DFT results

Task: estimate the r2SCAN+rVV10//rev-vdW-DF2 result for the conversion of adsorbed Rh(acac)(CO)$_2$ into Rh(CH$_3$C(O)CHC(CH$_2$)O)(CO)$_2$* and H* on Rh(111) pre-covered with 5.1 C$_2$H$_5$ species nm⁻² (1.57 nm² cell, acac: acetylacetonate) (remark: the same calculation in rev-vdW-DF2 missed its lab check on clean surfaces' barriers; the barrier may be too high, as the path starts above the reactants' lowest state; the slab's lower magnetic state isn't used).
Answer: activation barrier relative to the adsorbed reactant 2.09 eV, apparent activation energy relative to the gas-phase reactant -0.14 eV and difference in gas-referenced transition-state energy between the covered and clean surfaces (covered − clean) 3.48 eV

Task: estimate the r2SCAN on r2SCAN+rVV10 geometries result for the reaction Hf-O + NH3 → Hf-NH2 + H-O of one molecule with one Hf-O bond in Hf$_2$Si$_2$O$_5$N$_2$ (amorphous) (at one 1.89 Å bond picked as typical, with the attacked Hf bonded to 3 O and 2 N, and the leaving O to 1 Si and 1 Hf at an angle of 157° to the bond) (remark: the same calculation in r2SCAN+rVV10 missed its lab check on reaction energies; a learned potential made the glass; the search is unsure in glasses with a metal; the attacked bond doesn't fully break).
Answer: reaction energy ΔE referenced to the isolated molecule and the bare glass, negative if favorable 1.41 eV

Q: What does RPBE//rev-vdW-DF2 give for the reaction HfCp2(NH)Cl* → HfCp2NCl* + H* on Hf/N-terminated HfN(100) (remark: the barrier may be too low, as DFT didn't follow the whole path; the barrier may be far too high, as the path may not begin at the reactant's lowest pose)?
A: The activation barrier relative to the adsorbed reactant is 1.10 eV.

Task: estimate the PW6B95-D3(BJ)//ωB97X-D3(BJ) result for the gas-phase oxidative addition of CH$_4$ to Ru(PF$_3$)$_4$ to form RuH(CH$_3$)(PF$_3$)$_4$ (remark: the same calculation in ωB97M-V missed its lab check on activation energies).
Answer: activation enthalpy ΔH‡ at 298 K for the singlet pathway from isolated reactants 32.7 kJ/mol

Q: What does DD-PBE0 on HSE06 geometries give for the S-O pair (S$_{\mathrm{O}}$–O$_{\mathrm{i}}$) in α-quartz silica (charge -1, spin 1/2, about C1 symmetry, nucleus: O with 2 Si at 1.59 to 1.77 Å, part of the defect, 2.4 Å from the atom with the most spin) (remark: this charge is never the stable one; the sign means little, as η is near 1)?
A: The ¹⁷O quadrupole coupling constant is 4.12 MHz.

Q: What does rev-vdW-DF2 give for an ordered monolayer of the thiol C2H6S (R-SH → RS* + ½ H2, R = ethyl) on unmodified iridium (111) (Γ = 3.93 molecules nm⁻², 1/cell) (remark: this kind of calculation missed its lab check)?
A: The monolayer thickness d between the uppermost atoms of the uncoated substrate and of the molecules, neglecting H is 3.7 angstrom.

Q: What does r2SCAN on r2SCAN+rVV10 geometries give for a surface Hf atom (bonded to 5 O, and to Cl of the adsorbate; 0.7 Å below the adsorbate-free surface's top heavy atom) beside the adsorbed product of the step SiCl3* → SiCl2* + Cl* (earlier: Si2Cl6 dissociates at its bond to SiCl3; SiCl3 = trichlorosilyl) on bare monoclinic HfO2(-111) (coverage 0.76 per nm²) (remark: the product may have lower forms)?
A: The ground-state Bader charge of Hf is 2.59 e and the Bader charge of Hf with the core hole (hole charge included) is 2.72 e.

Q: What does RPBE on rescaled r2SCAN geometries give for an isolated 1.87 nm thick (110) slab of osmium monosilicide in Pm$\bar{3}$m, cubic (9-atomic-layer film with current flowing along [001] at 300 K) (remark: not checked against measurements)?
A: The Sharvin conductance per unit width with E$_F$ shifted by -0.2 eV is 17.6 G₀/nm, the Sharvin conductance per unit width with E$_F$ shifted by -0.1 eV is 16.3 G₀/nm, the Sharvin conductance per unit width with E$_F$ shifted by +0.1 eV is 14.9 G₀/nm and the Sharvin conductance per unit width with E$_F$ shifted by +0.2 eV is 14.6 G₀/nm.

Task: estimate the HSE06 ΔSCF on r2SCAN+rVV10 geometries result for a Cl atom (bonded to Mo; Cl-Mo 2.29 Å) of intact adsorbed MoOCl4 on pristine monoclinic ZrO$_2$($\bar{1}$11) (adsorption density 0.75 nm⁻²) (remark: its lab check passed, but had no case like this; partly dissociated, with a bond stretched by over 18%; less sure, as electrons probably drifted into a level that the hole pulls down).
Answer: E$_B$(Cl 2p3/2) (adsorbate-free surface E$_{vac}$ = 0, calibrated to one experimental line) 203.70 eV

Q: What does r2SCAN molecular dynamics give for the recoil ejection of SiF from the surface of Si(111), with one Cl on each top Si atom, then modified (Cl replaced by F: 2.6 per nm²) (kick along the outward normal to the group SiF as a whole, which has 3 Si-Si bonds to the surface and whose Si lies 2.06 Å below the highest atom, 1.15 nm² cell at 0 K) (remark: this method missed its lab check on differences between elements' cohesive energies; the threshold for a recoil of one of its atoms alone could be quite different)?
A: The threshold energy for recoil ejection is 7.38 eV and the threshold recoil energy divided by the unrelaxed removal energy is 1.19.

Q: What does LAK on r2SCAN geometries give for an O atom (bonded to 2 Ga and 1 Zn; 3.00 Å from the defect) at interstitial H (charge +1; as a hydroxyl; nearest metals Ga at 2.4 Å, Ga at 2.4 Å, Ga at 2.7 Å, In at 3.1 Å and Ga at 3.1 Å) in amorphous In-Ga-Zn oxide (In:Ga:Zn = 1:4:1) (remark: such values missed their lab check; a learned potential made the glass)?
A: The NQCC C_Q for ¹⁷O is 5.32 MHz.

Task: estimate the LAK on r2SCAN geometries result for InGaZnO4 (R3m) with Mn on 11.1% of the Zn sites (1.4×10²¹ cm⁻³) (crystal with Ga and Zn in separate layers, periodic array of neutral dopants, at the undoped r2SCAN lattice, no spin-orbit coupling) (remark: not checked against measurements; the valence band edge is ill-defined).
Answer: theoretical mean energy of the third-lowest majority-spin Mn d level in the gap (above the valence band edge) 1.70 eV, theoretical bottom of the third-lowest majority-spin Mn d level in the gap (above the valence band edge) 1.66 eV, theoretical top of the third-lowest majority-spin Mn d level in the gap (above the valence band edge) 1.72 eV, filling of the third-lowest majority-spin Mn d level in the gap 100 % and share on Mn of the third-lowest majority-spin Mn d level in the gap 71 %